How well do first-principles methods describe BeAlB (F-43m)?

### Lattice constant a
| source | value | notes |
|---|---|---|
| DFT-PBEsol | 4.942 Å | calculated |
| DFT-r2SCAN | 4.95 Å | calculated |
| expt. | 4.93 Å | MgAgAs type |